Simulation summary

gaseous TiF2(OH)2⁻ (doublet, anion of: difluorodihydroxotitanium) was studied in ωB97X-D3(BJ), where its distance from central Ti to ligand F equals 1.877 angstrom, its distance from central Ti to ligand O equals 1.921 angstrom, its F-Ti-F bond angle equals 110 degrees, its F-Ti-O bond angle (min.) equals 106 degrees, its largest F–Ti–O bond angle equals 116 degrees and its O-Ti-O bond angle equals 103 degrees.

gaseous TiF(OH)2 (name: fluorodihydroxotitanium) was studied in ωB97X-D3(BJ), where its Ti–F interatomic distance equals 1.798 angstrom, its distance from central Ti to ligand O equals 1.796 angstrom, its F-Ti-O bond angle (min.) equals 119 degrees, its largest F–Ti–O bond angle equals 120 degrees and its O-Ti-O bond angle equals 121 degrees.

the transition state for protolytic elimination of HF from TiF4 + CH3CH(CH3)OH to form Ti(CH3CH(CH3)O)F3 in the gas phase (along the singlet reaction coordinate) was studied in ωB97X-D3(BJ), where its r(Ti–F) for the bond being broken equals 2.12 angstrom, its Mayer bond order of the scissile titanium–fluorine bond equals 0.43, its r(H–O) for the bond being broken equals 1.24 angstrom, its Mayer bond order of the scissile hydrogen–oxygen bond equals 0.40, its Ti-O distance (forming bond) equals 1.92 angstrom and its BO_Mayer(Ti–O) of the forming bond equals 0.71.

gaseous TiF3Cl⁺ (doublet, cation of: chlorotrifluorotitanium) was studied in ωB97X-D3(BJ), where its distance from central Ti to ligand F equals 1.701 angstrom, its Ti–Cl interatomic distance equals 2.485 angstrom, its Cl-Ti-F bond angle (min.) equals 99 degrees, its largest Cl–Ti–F bond angle equals 107 degrees, its F-Ti-F bond angle (min.) equals 114 degrees and its largest angle subtended at Ti by two F atoms equals 115 degrees.

the TiF3···SiCl3F product complex formed by gas-phase abstraction from TiF4 by SiCl3 (multiplicity = 2) was studied in ωB97X-D3(BJ), where its d(Ti–F) for the bond broken by the reaction equals 2.29 angstrom, its Mayer bond order of the reaction's scissile Ti–F bond equals 0.14, its silicon–fluorine distance for the bond that the reaction forms equals 1.62 angstrom and its silicon-fluorine bond order from Mayer analysis for the bond that the reaction forms equals 0.94.

gaseous TiF(NH3)⁻ (triplet, anion of: amminefluorotitanium) was studied in ωB97X-D3(BJ), where its Ti–F interatomic distance equals 1.885 angstrom, its Ti–N interatomic distance equals 2.246 angstrom and its θ(F–Ti–N) equals 180 degrees.

Within ωB97X-D3(BJ), gaseous TiF2(OH)2⁺ (doublet, cation of: difluorodihydroxotitanium) is found to have a distance from central Ti to ligand F of 1.718 angstrom, a center-to-ligand d_min(Ti–O) of 1.715 angstrom, a max. central atom-ligand distance d(Ti-O) of 2.094 angstrom, a F-Ti-F bond angle of 114 degrees, a F-Ti-O bond angle (min.) of 105 degrees and a largest F–Ti–O bond angle of 116 degrees.

Within PBE0-D3(BJ), gaseous TiF3(OH) is found to have a Ti-F bond length (central atom to ligand) of 1.750 angstrom, a Ti-O bond length (central atom to ligand) of 1.766 angstrom, an intrinsic atomic orbital charge on the central Ti of 1.74 e and a q(Ti) of the central atom from Bader analysis of 2.45 e.